First-principles data

Compound; Symmetry; Case; Functional; Remark; Result
Pt3SSe3Te2; Cm; neutral Se-on-Te antisite (site 1 of 2), 27-atom cell; r2SCAN+D3(BJ)-ATM; -; N(E) within ~0.4 eV of E_F 0.216 states/eV per atom
V3Mo5N8; P2/m, monoclinic; neutral antisite vanadium on the Mo sublattice (site 1 of 4), supercell size: 32 atoms; BLYP; -; N(E) within ~0.4 eV of E_F 0.352 states/eV per atom
Ca2Au3InAl2Ga2; I212121, orthorhombic; -; r²SCAN; -; "N(E) within ~0.4 eV of E_F 0.378 states/eV per atom; mixing enthalpy with respect to P-4m2 Ca2Au3InGa4 and P-4m2 Ca2Au3InAl4 -0.484 meV/atom"
Ni9In2Sn; P4/mmm, tetragonal; -; SOGGA; -; "N(E) within ~0.4 eV of E_F 1.255 states/eV per atom; largest local spin magnetic moment μ_spin 0.000 μ_B"
Hf6NiTe2; P31m, trigonal; neutral native Te interstitial, supercell size: 27 atoms; SG4; -; N(E) within ~0.4 eV of E_F 0.733 states/eV per atom
V3Al2C; P4132, cubic; substitutional Cd on the Al site, 1 in every 8 substituted; HSE06; -; N(E) within ~0.4 eV of E_F 0.367 states/eV per atom
Ag4Au5Cu; P2/m; -; r2SCAN+SOC; -; N(E) within ~0.4 eV of E_F 0.259 states/eV per atom
YFe2BSi; I4mm, tetragonal; -; r2SCAN+rVV10; -; "N(E) within ~0.4 eV of E_F 0.494 states/eV per atom; spin polarization near E_F 15.89 %; largest local spin magnetic moment μ_spin 2.170 μ_B"
Hf6FeNi; Fmmm, orthorhombic; -; PBEsol; -; N(E) within ~0.4 eV of E_F 1.018 states/eV per atom
AlB2-type TiB2; -; substitutional Cr on the Ti site, with 12.5% chromium; TM; -; "N(E) within ~0.4 eV of E_F 0.232 states/eV per atom; spin polarization near E_F 16.80 %; net magnetic moment of the simulation cell (spin only) 1.201 μ_B; largest local spin magnetic moment μ_spin 1.286 μ_B"
MoAs2; C2/m, monoclinic; substitutional Se on the Mo site, 1 in every 12 substituted; OFR2; -; N(E) within ~0.4 eV of E_F 0.414 states/eV per atom
CaMg5Cu2; Immm, orthorhombic; -; LDA; -; N(E) within ~0.4 eV of E_F 0.458 states/eV per atom
Zr3CoNiSi3; Amm2, orthorhombic; -; r2SCAN+rVV10; -; N(E) within ~0.4 eV of E_F 0.653 states/eV per atom
SrCa3Ag8; C2; -; r²SCAN; -; "N(E) within ~0.4 eV of E_F 0.377 states/eV per atom; mixing enthalpy with respect to Imma CaAg2 and Imma SrAg2 4.361 meV/atom"
Mn4Ir7Ge6; Im-3m; Mg substituting for Mn, 1 in 8; HSE06; not the ground state; "N(E) within ~0.4 eV of E_F 0.276 states/eV per atom; spin polarization near E_F 48.71 %; net magnetic moment of the simulation cell (spin only) 33.24 μ_B; largest local spin magnetic moment μ_spin 4.446 μ_B"
La2Cu3PtGe4; P-4m2, tetragonal; neutral La vacancy, supercell size: 30 atoms; HSE12s; -; N(E) within ~0.4 eV of E_F 0.391 states/eV per atom